First-principles data

ωB97M-V//ωB97X-D3(BJ) predicts that gaseous GaCl2(iPr-amd) (name: dichloro(N,N'-diisopropylacetamidinato)gallium) has a ΔE for cation relaxation from the neutral equilibrium structure of -0.30 eV.